{"formula": "Br8 Cs3 Rb1", "sg": "Cm, no. 8", "xc": "HSE06", "density [g/cm³]": 3.307, "mean distance to the nearest neighbour [Å]": 2.979, "lattice constant a [Å]": 20.02, "lattice constant b [Å]": 6.785, "lattice constant c [Å]": 9.280, "β of the conventional cell [°]": 116.5}
{"formula": "In4GaPSb4", "sg": "R3m", "xc": "PBEsol", "density [g/cm³]": 5.523, "mean distance to the nearest neighbour [Å]": 2.687, "lattice constant a [Å]": 4.461, "lattice constant c [Å]": 54.80, "mean distance from the Ga site to its 4 nearest neighbours [Å]": 2.689}
{"formula": "Fr1 Pd1 S2", "sg": "Cmcm, no. 63", "xc": "r2SCAN", "density [g/cm³]": 4.284, "mean distance to the nearest neighbour [Å]": 2.632, "lattice constant a [Å]": 6.298, "lattice constant b [Å]": 13.99, "lattice constant c [Å]": 6.923, "mean distance from the S site to its 2 nearest neighbours [Å]": 2.309}
{"formula": "Co1 Si1 V1", "sg": "F-43m, no. 216", "case": "+1.6% biaxial strain in the (001) plane", "xc": "r2SCAN", "density [g/cm³]": 5.764, "mean distance to the nearest neighbour [Å]": 2.346, "shortest distance from Co to its first shell of neighbours [Å]": 2.346, "longest distance from Co to its first shell of neighbours [Å]": 2.346, "strain normal to the (001) plane [%]": -1.175}
{"formula": "Cu1 F6 Ga1 Na2", "sg": "C2/m, no. 12", "xc": "r2SCAN", "density [g/cm³]": 3.540, "mean distance to the nearest neighbour [Å]": 1.922, "lattice constant a [Å]": 6.686, "lattice constant b [Å]": 8.538, "lattice constant c [Å]": 5.521, "β of the conventional cell [°]": 119.2}
{"formula": "half-Heusler titanium cobalt antimonide", "sg": "F-43m, no. 216", "case": "+0.8% biaxial strain in the (001) plane", "xc": "PBEsol", "density [g/cm³]": 7.628, "mean distance to the nearest neighbour [Å]": 2.528, "shortest distance from Ti to its first shell of neighbours [Å]": 2.528, "longest distance from Ti to its first shell of neighbours [Å]": 2.528, "strain normal to the (001) plane [%]": -0.505}
{"formula": "Mg6 S1 Te5", "sg": "P31m, no. 157", "xc": "r2SCAN", "density [g/cm³]": 3.577, "mean distance to the nearest neighbour [Å]": 2.654, "lattice constant a [Å]": 7.754, "lattice constant c [Å]": 7.273, "mean distance from Te to its 4 nearest neighbours [Å]": 2.793, "mean distance from S to its 4 nearest neighbours [Å]": 2.487}
{"formula": "IrSnTe", "sg": "P21/c", "xc": "r2SCAN", "density [g/cm³]": 10.69, "mean distance to the nearest neighbour [Å]": 2.640, "lattice constant a [Å]": 6.702, "lattice constant b [Å]": 6.607, "lattice constant c [Å]": 6.752, "β of the conventional cell [°]": 114.3}
{"formula": "TaHfMoS6", "sg": "P3m1", "xc": "rVV10", "density [g/cm³]": 5.920, "mean distance to the nearest neighbour [Å]": 2.506, "lattice constant a [Å]": 3.382, "lattice constant c [Å]": 18.34, "mean distance from the Hf site to its 6 nearest neighbours [Å]": 2.539}
{"formula": "Re2FeSn3", "sg": "Cmmm", "xc": "PBEsol", "density [g/cm³]": 11.28, "mean distance to the nearest neighbour [Å]": 2.689, "lattice constant a [Å]": 5.338, "lattice constant b [Å]": 9.511, "lattice constant c [Å]": 4.550, "mean distance from the Re site to its 10 nearest neighbours [Å]": 2.735}
{"formula": "Al1 As2 Ga1", "sg": "Pmn21, no. 31", "xc": "r2SCAN", "density [g/cm³]": 4.484, "mean distance to the nearest neighbour [Å]": 2.453, "lattice constant a [Å]": 4.000, "lattice constant b [Å]": 6.927, "lattice constant c [Å]": 6.590, "mean distance from the As site to its 4 nearest neighbours [Å]": 2.457}
{"formula": "BaPbC4N4S4", "sg": "C2", "xc": "r2SCAN", "density [g/cm³]": 3.350, "mean distance to the nearest neighbour [Å]": 1.531, "lattice constant a [Å]": 10.18, "lattice constant b [Å]": 6.698, "lattice constant c [Å]": 8.388, "β of the conventional cell [°]": 90.35}
{"formula": "La2 Sb1 Se1", "sg": "R-3m, no. 166", "xc": "r2SCAN", "density [g/cm³]": 6.239, "mean distance to the nearest neighbour [Å]": 3.151, "lattice constant a [Å]": 4.495, "lattice constant c [Å]": 21.84, "mean distance from the Sb site to its 6 nearest neighbours [Å]": 3.209}
{"formula": "Cl5 F1 Ra1 Sn1", "sg": "Cm, no. 8", "xc": "r2SCAN", "density [g/cm³]": 4.127, "mean distance to the nearest neighbour [Å]": 2.353, "lattice constant a [Å]": 7.160, "lattice constant b [Å]": 10.07, "lattice constant c [Å]": 6.119, "β of the conventional cell [°]": 99.52}
{"formula": "Cu2 Ga2 S5", "sg": "P-3m1, no. 164", "xc": "r2SCAN+rVV10", "density [g/cm³]": 4.308, "mean distance to the nearest neighbour [Å]": 2.299, "lattice constant a [Å]": 3.580, "lattice constant c [Å]": 14.83, "mean distance from the Cu site to its 6 nearest neighbours [Å]": 2.435}
{"formula": "Bi1 Hg1 Sb1 Sn1", "sg": "R3m, no. 160", "xc": "r2SCAN", "density [g/cm³]": 7.271, "mean distance to the nearest neighbour [Å]": 2.864, "lattice constant a [Å]": 4.729, "lattice constant c [Å]": 23.00, "mean distance from the Hg site to its 4 nearest neighbours [Å]": 2.841}
{"formula": "In1 Mg2", "sg": "P-62m, no. 189", "xc": "r2SCAN", "density [g/cm³]": 3.966, "mean distance to the nearest neighbour [Å]": 2.973, "lattice constant a [Å]": 8.170, "lattice constant c [Å]": 3.551, "mean distance from the In site to its 9 nearest neighbours [Å]": 3.034, "experiment": "a = 8.27, c = 3.42 Å (Fe2P type)"}
{"formula": "Ge3Si4C7", "sg": "R3m", "xc": "r2SCAN", "density [g/cm³]": 4.468, "mean distance to the nearest neighbour [Å]": 1.905, "lattice constant a [Å]": 3.143, "lattice constant c [Å]": 54.00, "mean distance from the Ge site to its 4 nearest neighbours [Å]": 1.952}
{"formula": "KAlTe2", "sg": "C2", "xc": "PBEsol", "density [g/cm³]": 3.229, "mean distance to the nearest neighbour [Å]": 2.830, "lattice constant a [Å]": 13.32, "lattice constant b [Å]": 7.763, "lattice constant c [Å]": 6.635, "β of the conventional cell [°]": 105.5}
{"formula": "Al2PSb", "sg": "Cm", "xc": "r2SCAN", "density [g/cm³]": 3.488, "mean distance to the nearest neighbour [Å]": 2.450, "lattice constant a [Å]": 13.61, "lattice constant b [Å]": 4.113, "lattice constant c [Å]": 7.142, "β of the conventional cell [°]": 100.1}
{"formula": "LaTaO4 (lanthanum tantalate)", "sg": "I41/a, no. 88", "xc": "HSE06", "density [g/cm³]": 7.533, "mean distance to the nearest neighbour [Å]": 1.974, "lattice constant a [Å]": 5.402, "lattice constant c [Å]": 11.60, "mean distance from the Ta site to its 4 nearest neighbours [Å]": 1.868}
{"formula": "Cu2 Hg1 S1 Se3 Si1", "sg": "Cm, no. 8", "xc": "r2SCAN", "density [g/cm³]": 5.990, "mean distance to the nearest neighbour [Å]": 2.301, "lattice constant a [Å]": 8.023, "lattice constant b [Å]": 8.051, "lattice constant c [Å]": 6.668, "β of the conventional cell [°]": 126.5}
{"formula": "Fr1 Nb1 S2 Se2 Tl2", "sg": "Fmm2, no. 42", "xc": "r2SCAN", "density [g/cm³]": 5.840, "mean distance to the nearest neighbour [Å]": 2.670, "lattice constant a [Å]": 10.31, "lattice constant b [Å]": 11.85, "lattice constant c [Å]": 8.818, "mean distance from S to its nearest neighbour [Å]": 2.260}
{"formula": "Cd3 Hg1 Te6 Zn2", "sg": "P3m1, no. 156", "xc": "r2SCAN", "density [g/cm³]": 6.014, "mean distance to the nearest neighbour [Å]": 2.743, "lattice constant a [Å]": 4.526, "lattice constant c [Å]": 22.32, "mean distance from the Te site to its 4 nearest neighbours [Å]": 2.780}
{"formula": "In5Ga", "sg": "C2/m", "xc": "PBEsol", "density [g/cm³]": 7.320, "mean distance to the nearest neighbour [Å]": 3.106, "lattice constant a [Å]": 5.910, "lattice constant b [Å]": 9.402, "lattice constant c [Å]": 5.786, "β of the conventional cell [°]": 114.7}
{"formula": "Au1 Cd5", "sg": "P-62m, no. 189", "xc": "r2SCAN", "density [g/cm³]": 10.44, "mean distance to the nearest neighbour [Å]": 2.991, "lattice constant a [Å]": 5.375, "lattice constant c [Å]": 4.824, "mean distance from the Cd site to its 12 nearest neighbours [Å]": 3.057}
{"formula": "Fe1 In3", "sg": "P42/mnm, no. 136", "xc": "r2SCAN", "remark": "doubtful: a missing or small moment may come from starting with too little spin, or none", "density [g/cm³]": 7.985, "mean distance to the nearest neighbour [Å]": 2.605, "lattice constant a [Å]": 6.819, "lattice constant c [Å]": 7.160, "mean distance from the Fe site to its 9 nearest neighbours [Å]": 2.693}
{"formula": "Ge1 Si1 Sn2", "sg": "Imm2, no. 44", "xc": "r2SCAN", "density [g/cm³]": 5.028, "mean distance to the nearest neighbour [Å]": 2.514, "lattice constant a [Å]": 4.272, "lattice constant b [Å]": 14.13, "lattice constant c [Å]": 7.398, "mean distance from Ge to its 4 nearest neighbours [Å]": 2.589}
{"formula": "Cd1 Mg2", "sg": "C2/c, no. 15", "xc": "r2SCAN", "density [g/cm³]": 4.167, "mean distance to the nearest neighbour [Å]": 3.065, "lattice constant a [Å]": 9.243, "lattice constant b [Å]": 5.355, "lattice constant c [Å]": 6.111, "β of the conventional cell [°]": 122.0}
{"formula": "Hf1 N1 Sc1", "sg": "P-6m2, no. 187", "xc": "r2SCAN", "density [g/cm³]": 8.509, "mean distance to the nearest neighbour [Å]": 2.364, "lattice constant a [Å]": 3.163, "lattice constant c [Å]": 10.70, "mean distance from the Hf site to its first shell of neighbours [Å]": 2.924}
{"formula": "MgTiO3 (magnesium titanate)", "sg": "Cmc21, no. 36", "xc": "r2SCAN", "density [g/cm³]": 3.873, "mean distance to the nearest neighbour [Å]": 1.959, "lattice constant a [Å]": 2.946, "lattice constant b [Å]": 13.97, "lattice constant c [Å]": 5.006, "mean distance from the Mg site to its 4 nearest neighbours [Å]": 2.052, "experiment": "MgTiO3 (geikielite, R-3): density = 3.895 g/cm³ (299 K, X-ray cell volume)"}
{"formula": "In1 Pt1 Ru2", "sg": "I4/mmm, no. 139", "xc": "r2SCAN", "density [g/cm³]": 13.83, "mean distance to the nearest neighbour [Å]": 2.779, "lattice constant a [Å]": 3.981, "lattice constant c [Å]": 7.758, "mean distance from the Ru site to its 12 nearest neighbours [Å]": 2.791}